Calculated properties

Calculations on orthorhombic Mo2O8P in No. 19 with hybrid DFT (HSE06) yield a sizes of the largest moments within atomic spheres (Mo) of 0.39 μB. With hybrid DFT (HSE06), we obtain for trigonal BaCs3F9Ni2 in No. 164 a sizes of the largest moments within atomic spheres (Ni) of 1.76 μB. With hybrid DFT (HSE06), we obtain for monoclinic Br4MnNaTl in No. 11 a sizes of the largest moments within atomic spheres (Mn) of 4.39 μB. With hybrid DFT (HSE06), we obtain for triclinic FeGaMn2O6 in No. 1 a sizes of the largest moments within atomic spheres (Fe) of 3.95 μB, a sizes of the largest moments within atomic spheres (Mn) of 3.36 μB and a sizes of the largest moments within atomic spheres (O) of 0.13 μB. Calculations on tetragonal Ca5FGe3 in No. 140 with hybrid DFT (HSE06) yield a sizes of the largest moments within atomic spheres (Ge) of 0.12 μB. With hybrid DFT (HSE06), we obtain for orthorhombic CuHgO4Pd in No. 74 a sizes of the largest moments within atomic spheres (Cu) of 0.73 μB and a sizes of the largest moments within atomic spheres (O) of 0.12 μB. Calculations on orthorhombic F8Li3Ti in No. 63 with hybrid DFT (HSE06) yield a sizes of the largest moments within atomic spheres (F) of 0.48 μB. With hybrid DFT (HSE06), we obtain for K2Co(C2O4)2·6H2O in P21/c a sizes of the largest moments within atomic spheres (Co) of 2.64 μB.